First-principles data

SnS (tin sulfide) [Cmc2$_{1}$, no. 36], 2D sheet, 5L by DFT-r2SCAN => theoretical direct band gap 1.488 eV; vs observed: bulk SnS (orthorhombic, Pnma): smallest direct gap = 1.3 eV (bulk)
(110) CsH$_{2}$N surface [P2$_{1}$/m, no. 11], film 9.6 angstroms in thickness by HSE12s => theoretical direct band gap 2.864 eV
KLiZnTe$_{2}$ (potassium lithium zinc telluride) [I$\bar{4}$m2, no. 119], (100) face, film 4.3 angstroms in thickness by r2SCAN+D3(BJ)-ATM => theoretical direct band gap 2.360 eV
IrPS$_{3}$Se [C2/m, no. 12], 2D sheet, 2L by HISS+SOC => theoretical direct band gap 3.183 eV
Sn4GeS5Se5 [Cm] by r2SCAN+rVV10 => theoretical direct band gap 0.923 eV
Rb$_{2}$TeO$_{2}$F$_{4}$, (110) surface slab, approximately 10 Å in thickness, {10-10}-oriented in the parent hexagonal frame, thallium in place of the outermost rubidium by TASK => theoretical direct band gap 4.386 eV
SnSSe [C2/c, no. 15], 2D sheet, 3L by mBEEF => theoretical direct band gap 1.661 eV
Re$_{2}$S$_{3}$Se [P$\bar{1}$, no. 2], 2D sheet, number of layers: 1 by HSE06+D3(BJ) => theoretical direct band gap 1.909 eV
SrIn2N2 [P63/mmc] by DFT-HSE06 => theoretical direct band gap 1.118 eV
RbNaPb$_{2}$As$_{2}$ (rubidium sodium lead arsenide) [P3m1, no. 156], (11$\bar{2}$0) face, film 8.5 angstroms in thickness by MS1 => theoretical direct band gap 0.408 eV
(001) α-cristobalite BeF$_{2}$ surface, film 6.6 angstroms in thickness by HSE12 => theoretical direct band gap 9.742 eV
SbAlTe3 [P21/m] by DFT-HSE06 => theoretical direct band gap 0.293 eV
(010) Al$_{2}$NP surface [Cm, no. 8], film 8.7 angstroms in thickness by DFT-HSE06 => theoretical direct band gap 2.048 eV
TlF (thallium fluoride), (010) surface slab, thickness ≈ 9 Å, K substituted for the outermost Tl by DFT-r2SCAN => theoretical direct band gap 4.138 eV
roterbärite (CuPdBiSe$_{3}$), (001) face, film 13.3 angstroms in thickness by DFT-HSE06 => theoretical direct band gap 1.408 eV
HfZr$_{2}$S$_{6}$ (hafnium zirconium sulfide) [P$\bar{3}$1m, no. 162], 2D sheet, 2L by HLE17 => theoretical direct band gap 1.835 eV
Pb$_{4}$CdTe$_{5}$ (lead cadmium telluride) [C2/m, no. 12], (100) face, film 7.7 angstroms in thickness by DFT-HSE06 => theoretical direct band gap 1.046 eV
ScInZnSe$_{3}$ (scandium indium zinc selenide) [P2$_{1}$/m, no. 11], (010) face, film 7.8 angstroms in thickness by DFT-r2SCAN => theoretical direct band gap 1.635 eV
PbCd3Se2Te2 [Amm2], (010) surface, 5.0 Å film by DFT-HSE06 => theoretical direct band gap 1.827 eV
(100) Cu$_{2}$GeSTe$_{2}$ surface [Imm2, no. 44], film 4.2 angstroms in thickness by DFT-HSE06 => theoretical direct band gap 1.636 eV
LuSbI6 [C2], sheet, 2 layers by HISS => theoretical direct band gap 3.553 eV
BaSnF6 [Fm-3m], (001) surface, 13.6 Å film by DFT-HSE06 => theoretical direct band gap 7.514 eV
In$_{2}$Te$_{3}$ (indium telluride) [R$\bar{3}$c, no. 167], (10$\bar{1}$1) face, film 9.2 angstroms in thickness by HSEsol => theoretical direct band gap 1.123 eV; vs observed: bulk In2Te3 (F-43m): smallest direct gap = 1.14 eV (298 K)
CdGa4Sb4S [R3m], (11-20) surface, 6.4 Å film by DFT-HSE06 => theoretical direct band gap 1.066 eV
ScCuSe$_{2}$ (scandium copper selenide) [P3m1, no. 156], (11$\bar{2}$0) face, film 11.7 angstroms in thickness by r2SCAN+SOC => theoretical direct band gap 1.335 eV
SnPt$_{3}$S$_{2}$Se$_{6}$ [Pm, no. 6], 2D sheet, number of layers: 1 by HSE06+D3 => theoretical direct band gap 1.791 eV
SrHOI [P6$_{3}$mc, no. 186] by DFT-HSE06 => theoretical direct band gap 4.578 eV
InGa$_{2}$As$_{2}$Sb [Imm2, no. 44] by DFT-r2SCAN (remark: doubtful: the gap is so narrow that the bands may be crossed or inverted) => theoretical direct band gap 0.039 eV
(100) Ge$_{5}$Si surface [P2$_{1}$/m, no. 11], 13.8 Å film with H-terminated surfaces by DFT-r2SCAN => theoretical direct band gap 1.283 eV
(100) In$_{2}$GaAs$_{2}$Sb surface [I$\bar{4}$m2, no. 119], film 10.7 angstroms in thickness by DFT-HSE06 => theoretical direct band gap 0.966 eV
RbScO2, (110) film, about 10 Å thick (on the ordered crystal's own axes) by DFT (LDA) => theoretical direct band gap 2.676 eV
(101) K$_{2}$SCl$_{4}$Br$_{2}$ surface [I4/m, no. 87], film 5.7 angstroms in thickness by DFT-PBEsol => theoretical direct band gap 2.205 eV